DFT results

r2SCAN, for the best-conducting or the mean polarisation run on orthorhombic Rb2PtSb [Cmcm] (remark: above a zero of ε1 at 0.87 eV that is too damped to count) finished: energy of the lowest plasmon for the best-conducting or the mean polarisation = 9.86 eV
r2SCAN, for the best-conducting or the mean polarisation run on orthorhombic hafnium diarsenide [Pnma] (remark: above a zero of ε1 at 0.23 eV that is too damped to count) finished: energy of the lowest plasmon for the best-conducting or the mean polarisation = 19.90 eV
r2SCAN, for the best-conducting or the mean polarisation run on orthorhombic ScNiGe [Pnma] (remark: above a zero of ε1 at 1.19 eV that is too damped to count) finished: energy of the lowest plasmon for the best-conducting or the mean polarisation = 16.86 eV
r2SCAN, for the best-conducting or the mean polarisation run on orthorhombic MgTi4N5 [Immm] (remark: above a zero of ε1 at 2.05 eV that is too damped to count) finished: energy of the lowest plasmon for the best-conducting or the mean polarisation = 11.73 eV
r2SCAN, for the best-conducting or the mean polarisation run on cubic V3Te [Pm-3n], wavelength: 790, thickness: 10 (remark: above a zero of ε1 at 0.65 eV that is too damped to count) finished: energy of the lowest plasmon for the best-conducting or the mean polarisation = 20.97 eV
r2SCAN, for the best-conducting or the mean polarisation run on hexagonal GaTi3N2 [P63/mmc], wavelength: 633, thickness: 10 (remark: above a zero of ε1 at 0.34 eV that is too damped to count) finished: energy of the lowest plasmon for the best-conducting or the mean polarisation = 15.32 eV
r2SCAN, for the best-conducting or the mean polarisation run on rhombohedral Fe6CoAl [R-3m] (remark: above a zero of ε1 at 6.55 eV that is too damped to count) finished: energy of the lowest plasmon for the best-conducting or the mean polarisation = 16.95 eV
r2SCAN, for the best-conducting or the mean polarisation run on monoclinic La3P2Te [C2/m] finished: energy of the lowest plasmon for the best-conducting or the mean polarisation = 1.16 eV
r2SCAN, for the best-conducting or the mean polarisation run on ScAl2Ge2 [P-3m1], wavelength: 633, thickness: 10 (remark: above a zero of ε1 at 1.27 eV that is too damped to count) finished: energy of the lowest plasmon for the best-conducting or the mean polarisation = 15.84 eV
r2SCAN, for the best-conducting or the mean polarisation run on tetragonal BaAgIn2Sn [I4mm] (remark: above a zero of ε1 at 1.11 eV that is too damped to count) finished: energy of the lowest plasmon for the best-conducting or the mean polarisation = 10.80 eV
r2SCAN, for the best-conducting or the mean polarisation run on hexagonal Mg2IrAl [P63/mmc] (remark: above a zero of ε1 at 1.89 eV that is too damped to count) finished: energy of the lowest plasmon for the best-conducting or the mean polarisation = 4.17 eV
r2SCAN+rVV10, for the best-conducting or the mean polarisation run on tetragonal HfGeS [P4/nmm] (remark: above a zero of ε1 at 1.19 eV that is too damped to count) finished: energy of the lowest plasmon for the best-conducting or the mean polarisation = 20.08 eV
r2SCAN, for the best-conducting or the mean polarisation run on La3SCl3 [Pm-3m] finished: energy of the lowest plasmon for the best-conducting or the mean polarisation = 3.44 eV
r2SCAN, for the best-conducting or the mean polarisation run on orthorhombic Sm3Ge2Si2 [Immm] (remark: above a zero of ε1 at 1.03 eV that is too damped to count) finished: energy of the lowest plasmon for the best-conducting or the mean polarisation = 15.11 eV
r2SCAN, for the best-conducting or the mean polarisation run on Zr3TaN2 [R-3m] (remark: above a zero of ε1 at 3.30 eV that is too damped to count) finished: energy of the lowest plasmon for the best-conducting or the mean polarisation = 16.22 eV
r2SCAN+rVV10, for the best-conducting or the mean polarisation run on orthorhombic Y5Cu2Te2 [Cmce] (remark: above a zero of ε1 at 0.28 eV that is too damped to count) finished: energy of the lowest plasmon for the best-conducting or the mean polarisation = 14.44 eV